Calculated properties

Compound, System, Method, Remark, Result
amorphous SiO₂ with 4.1 OH per 100 Å² of surface, "reaction O-H* + CoCp2 → O-Co(C5H5)* + CpH (CoCp2 = bis(cyclopentadienyl)cobalt), lateral cell area 1.45 nm², under 10 Pa of gas", transition-state theory on r²SCAN+rVV10, not checked against measurements; its electronic state is in doubt; one patch of a glass that a learned potential made; other bonds change too; the slab has a lower form, Arrhenius-form activation energy for release of the gaseous product from the surface at 250 °C 1.06 eV; log10 A (s⁻¹) for desorption of the gaseous product at 250 °C 18.7; log10 k in s⁻¹ for the product desorption step at 250 °C 8.4
amorphous HfO₂ with 6.7 OH per 100 Å² of surface, "reaction O-H* + HfCp2Me2 → O-Hf(C5H5)2Me* + CH4 (HfCp2Me2 = bis(cyclopentadienyl)dimethylhafnium) at a full inhibitor layer of acetic acid (bound by AcOH + OH* → C2H3O2* + H2O; 6.7 per nm²), less one molecule per cell,, lateral cell area 1.19 nm², under 10 Pa of gas", transition-state theory on optB88-vdW//r²SCAN+rVV10, "not checked against measurements; a surface atom is drawn up, over an unknown barrier; one patch of a glass that a learned potential made; with estimated vibrations", Arrhenius-form activation energy for release of the gaseous product from the surface at 250 °C 0.20 eV; log10 k in s⁻¹ for the product desorption step at 250 °C 11.0
"OH- and NH-terminated β-Si₃N₄(0001) (6.0 OH/nm², 6.0 NH/nm²)", "reaction O-H* + HfCp(OMe)3 → O-Hf(C5H5)(OMe)2* + MeOH (HfCp(OMe)3 = (cyclopentadienyl)trimethoxohafnium), lateral cell area 1.50 nm², under 10 Pa of gas", transition-state theory on ωB97M-V//r²SCAN+rVV10, not checked against measurements; the slab has a lower form, Arrhenius-form activation energy for release of the gaseous product from the surface at 250 °C 0.61 eV; log10 k in s⁻¹ for the product desorption step at 250 °C 11.5
amorphous Al2O3 with 7.2 OH per nm², "reaction OH* + pyrrole → NC4H4* + H2O, 1.11 nm² cell, gas at 10 Pa", transition-state theory on r²SCAN+rVV10, not checked against measurements; one patch of a glass that a learned potential made; other bonds change too; the slab has a lower form, Arrhenius-form activation energy for release of the gaseous product from the surface at 250 °C 1.01 eV; log10 A (s⁻¹) for desorption of the gaseous product at 250 °C 16.4; log10 k in s⁻¹ for the product desorption step at 250 °C 6.7
amorphous TiO₂ with 4.1 OH per 100 Å² of surface, "reaction O-H* + Ru(dmpd)2 → O-Ru(dmpd)* + Hdmpd (Ru(dmpd)2 = bis(2,4-dimethylpentadienyl)ruthenium), lateral cell area 1.46 nm², under 10 Pa of gas", transition-state theory on r²SCAN+rVV10, not checked against measurements; one patch of a glass that a learned potential made, Arrhenius-form activation energy for release of the gaseous product from the surface at 250 °C 1.89 eV; log10 A (s⁻¹) for desorption of the gaseous product at 250 °C 21.1; log10 k in s⁻¹ for the product desorption step at 250 °C 2.9